Simulation summary

monoclinic indium gallium aluminum nitride In$_2$GaAlN$_4$ in #8, +2.25% uniaxial strain along [100]
functional: PET-OMAD-S (machine-learned potential)
elastic strain energy: 3.976 meV/atom
longitudinal stress in uniaxial tension (+) or compression (−): 4.350 GPa

B2 ErZn in Pm-3m, +2% uniaxial strain along [110]
functional: PET-OMat-S (machine-learned potential)
elastic strain energy: 2.333 meV/atom
longitudinal stress in uniaxial tension (+) or compression (−): 1.707 GPa

monoclinic Pb$_4$SnS$_2$Te$_3$ in #12, +1% biaxial strain in the (001) plane, other dimensions held
functional: DFT-PBEsol
elastic strain energy: 2.135 meV/atom
average in-plane stress (tensile positive): 1.154 GPa

monoclinic titanium iridium palladium silicide Ti$_2$IrPdSi$_4$ in #6, +1.5% biaxial strain in the (001) plane
functional: MACE-MPA-0 (machine-learned potential)
elastic strain energy: 3.173 meV/atom
average in-plane stress (tensile positive): 2.378 GPa

orthorhombic iron cobalt lead carbide Fe$_3$Co$_3$Pb$_2$C$_2$ in #47, +1% biaxial strain in the (100) plane
functional: SevenNet-0 (machine-learned potential)
elastic strain energy: 1.545 meV/atom
average in-plane stress (tensile positive): 2.013 GPa

trigonal tin silicide SnSi$_5$ in #156, +3.6% shear strain between [0001] and [11-20]
functional: PET-MAD-S 1.6 (machine-learned potential)
elastic strain energy: 3.417 meV/atom
σ$_{shear}$: 1.403 GPa

Li4Mg2PbSn in R-3m, +3% uniaxial strain along [0001], other dimensions held
functional: MACE-MPA-0 (machine-learned potential)
elastic strain energy: 3.535 meV/atom
longitudinal stress in uniaxial tension (+) or compression (−): 1.879 GPa

tetragonal palladium arsenide Pd$_3$As in #82, -1% biaxial strain in the (001) plane
functional: PET-MAD-S 1.6 (machine-learned potential)
elastic strain energy: 1.006 meV/atom
average in-plane stress (tensile positive): -1.068 GPa